First-principles data

[ωB97M(2)//PBE0-D3(BJ)] the gas-phase reaction SnMe(NMe2)3 + HF → SnMeF(NMe2)2 + HNMe2 (remark: not checked against measurements; the reactants first form a complex; the barrier from the reactants' complex may be much higher): single-step enthalpy barrier at 298 K from separated reactants = -56.6 kJ/mol
[ωB97M-V//PBE0-D3(BJ)] the gas-phase reaction ZnH(SH) → Zn + H2S (remark: not checked against measurements; spin-contaminated): ΔH‡ (298 K), one step = 283.2 kJ/mol, ΔG^‡ for one step at 298 K, 1 bar = 280 kJ/mol, ΔG^‡ for one step at 500 K, 1 bar = 278 kJ/mol, ΔG^‡ for one step at 700 K, 1 bar = 277 kJ/mol